Computed values

| crystal | space group | system | theory | remark | result |
|---|---|---|---|---|---|
| aqueous [Ga(CH3N5)2(OH)2(H2O)2]⁺ | - | octahedral, singlet, ligand bound by 2 ring N, protonated at ring N ×2; ligand, in any protonation state: 5-aminotetrazolate | B3LYP-D4/C-PCM with 12 explicit outer waters | a structure keeps a stray imaginary mode | average Ga–N bond distance to the ligand ring 2.095 Å; mean Ga–OH bond distance 1.918 Å; d_avg(Ga–OH₂) 2.107 Å; number of H-bonds donated to outer-shell waters 9; number of hydrogen bonds accepted from outer-sphere water molecules 4 |
| nitrogen-on-oxygen substitutional defect in amorphous indium-gallium-zinc oxide (In:Ga:Zn molar ratio of 4:2:3) | - | O position with an original first shell of Ga at 1.85 Å, Zn at 1.87 Å and In at 2.14 Å, E_C − E_F = 0, w.r.t. ½N2 and ½O2 | HSE06 | a learned potential made the glass; not checked against measurements, and a related check on crystals missed; a single hole may be bound too weakly; one site in one model | E^f (q = 0) 4.64 eV |
| product complex of the gas-phase silylation Nb((CH3)3CN)(N(CH3)2)3 + Si2H6 → Nb((CH3)3CN)(N(CH3)2)2(SiH3) + SiH3N(CH3)2 | - | singlet spin state | ωB97X-D3(BJ) | - | d(Nb–N) for the bond broken by the reaction 2.42 Å; niobium-nitrogen bond order from Mayer analysis for the bond that the reaction breaks 0.26; Si–Si distance (breaking bond) 3.61 Å; Si–Si Mayer bond order (breaking bond) 0.03; Nb–Si distance (bond formed in the reaction) 2.65 Å; Mayer bond order for the niobium–silicon bond established in the course of the reaction 0.93 |
| atomic F on H-precovered Ir(211) (5.5 H/nm²) | - | supercell area of 1.09 nm² | RPBE//rev-vdW-DF2 | the same calculation in rev-vdW-DF2 missed its lab check on clean surfaces | adsorption energy E_ads (negative = bound) -3.15 eV; adsorption energy penalty vs. the clean surface (positive = weaker binding) 0.64 eV |
| diamond cubic Si | Fd-3m, No. 227 | vacancy–Ga complex (Va_Si–Ga_Si), charge -1, spin 1, about C3v symmetry, nucleus: Si with 4 Si at 2.35 to 2.37 Å, 2.37 Å from the atom with the most spin, mean of 6 alike | DD-PBE0 on HSE06 geometries | - | net unpaired spin inside the atomic Voronoi polyhedron 0.045 electrons |
| hydroxylated monoclinic ZrO2(-111) with 4.5 bridging OH nm⁻² | - | bis(ethylcyclopentadienyl)ruthenium adsorbed on a full inhibitor layer of (dimethylamino)trimethylsilane (bound by SiMe3(NMe2) + H* → SiC3H9* + C2H7N; 3.0 per nm²), less one molecule per cell,, 1.33 nm² periodic slab, gas held at 10 Pa | transition-state theory on ωB97M-V//r²SCAN+rVV10 | not checked against measurements; with estimated vibrations | log10 of the equilibrium fractional coverage of the molecular (non-dissociated) precursor state at 250 °C, ignoring its reactions -2.9 |
| amorphous mixed oxide of indium, gallium and zinc in the atomic proportions 1:1:2 | - | O atom (bonded to 2 In and 2 Zn; 3.66 Å from the defect) at interstitial H (charge +1; as a hydroxyl; nearest metals In at 2.5 Å, Zn at 2.5 Å, In at 2.7 Å, In at 2.7 Å and Zn at 2.7 Å) | LAK on r²SCAN geometries | such values missed their lab check; a learned potential made the glass | C_Q(¹⁷O) 2.21 MHz |
| diffusion of the interstitial C in bulk Al3Sc | - | - | PBEsol | the same calculation in r2SCAN missed its lab check | E_mig 1.91 eV |
| the gas-phase ion-pair formation e⁻ + AlEt2Cl → AlEtCl⁻ + C2H5⁺ + e⁻ | - | - | PBE0-D3(BJ)//ωB97X-D3(BJ) | not checked against measurements | 0 K thermochemical limit for the reaction 9.82 eV |
| gaseous 1-C4H8 | - | name: 1-butene | binary-encounter-Bethe (BEB) theory on Hartree-Fock orbitals with an ωB97M-V threshold | not checked against measurements | k_iz (Maxwellian, T_e = 2 eV) 2.1e-16 m³/s; k_iz (Maxwellian, T_e = 3 eV) 1.8e-15 m³/s; k_iz (Maxwellian, T_e = 5 eV) 1.2e-14 m³/s; k_iz (Maxwellian, T_e = 10 eV) 6.6e-14 m³/s |
| C2H2 on α-cristobalite SiO2(101) with 2.4 trimethylsiloxy and 2.4 OH groups per nm² | - | undissociated, 0.61 molecules/nm² | r²SCAN+rVV10 | one of several forms of this termination; at best metastable, as a reacted form is lower in r2SCAN+rVV10 | surface deformation energy 0.09 eV; deformation energy of the adsorbate 0.00 eV; interaction term of the adsorption energy, with adsorbate and surface in their deformed geometries -0.44 eV; change in nonlocal dispersion energy on adsorption -0.18 eV; ΔZPE_ads 0.04 eV; ω_max of the adsorbate (harmonic) 3480 1/cm |
| amorphous ternary oxide containing gallium and zinc in a mole ratio of 2 to 1 | - | Ga atom (neighbours O at 1.83, 1.86 and 1.87 Å; nearest metal Zn at 2.77 Å; 1.63 Å from the defect) with the most spin in its sphere at an O vacancy (charge +1; the missing O was bonded to 3 Ga; nearest metals Ga at 1.6 Å, Ga at 1.9 Å, Ga at 2.2 Å, Zn at 3.4 Å and Ga at 3.5 Å) | LAK on r²SCAN geometries | not checked against measurements; a learned potential made the glass; the isotropic part lacks core polarization; this form is never the stable one in HSE06 | ⁶⁹Ga isotropic HFC constant 1319 MHz; principal hyperfine parameter A_ii(⁶⁹Ga), smallest by absolute value 1254 MHz; ⁶⁹Ga hyperfine principal value (intermediate in magnitude) 1257 MHz; ⁶⁹Ga hyperfine tensor eigenvalue of greatest magnitude 1445 MHz |